Calculated properties

C on N's site next to a vacancy of B in h-BN [P63/mmc] was studied in r²SCAN (remark: C_N–v_B(+2) can rearrange into a lower defect; C_N–v_B(+1) can rearrange into a lower defect; C_N–v_B can rearrange into a lower defect), where its (+2/+1) charge transition level above the VBM equals 1.67 eV.

Within r²SCAN, the CoPt8(100) surface [I4/mmm, tetragonal] (top layer 3 Pt, then CoPt2) is found to have a local moment on the cobalt atoms nearest the surface of 2.37 μ_B.

C on Al's site next to C on Al's site in alpha-Al2O3 [R-3c] was studied in PBE0 (remark: C_Al–C_Al(-4) may not be converged; C_Al–C_Al(-6) may not be converged), where its (-4/-6) charge transition level above the VBM equals 7.31 eV.

Within r²SCAN, the (001) surface of Mn5Co3 [Cmmm] (ending in Mn2Co2 over Mn3Co and, on the other side, ending in Mn3Co over Mn2Co2) is found to have a mean E_surf of 2.28 J/m² and an average of the principal surface stresses (mean of both faces, tension positive) of -0.1 N/m.

Within r2SCAN+rVV10 with HSE06 band edges, a Sn-on-Bi substitution (Sn(Bi)) in Sm3Au3Bi4 [I-43d, cubic] is found to have an unpaired electron count at charge 0 of 1 and an unpaired electron count at charge -1 of 0.00.

A La-on-Sr substitution (La(Sr)) in Sr2Zr3O8 [C2/m, monoclinic] was studied in r2SCAN with HSE06 band edges (remark: further charges may be stable), where its zero-phonon line for hole capture in charge state 0 equals 4.86 eV, its dFC (hole capture, initial charge state 0) equals 0.89 eV, its average phonon energy for hole capture in charge state 0 equals 65 meV, its lower limit of the Huang-Rhys parameter for hole capture at q = 0 equals 13.7, its classical barrier ΔEb for non-radiative hole capture in the 0 charge state equals 4.44 eV and its emission peak energy for radiative hole capture in charge state 0 equals 3.97 eV.

the Mn3Pd5(221) surface [Cmmm, orthorhombic] (top layer Mn3Pd5, then Mn3Pd5) was studied in r²SCAN, where its surface energy equals 1.56 J/m².

Within HSE06, the vacancy-Zn pair (V(Ga)–Zn(Ga)) in wurtzite GaN [P6_3mc, hexagonal] (remark: Zn_Ga–v_Ga(0) can rearrange into a lower defect; the host may rearrange around Zn_Ga–v_Ga(0); Zn_Ga–v_Ga can rearrange into a lower defect) is found to have a (0/-1) charge transition level above the VBM of 1.46 eV and a (0/-1) charge transition level below the CBM of 1.73 eV.